First-principles data

r2SCAN+rVV10 run on MnNaAsO4 (Pnma) finished: net magnetization = 0.00 Bohr magnetons per atom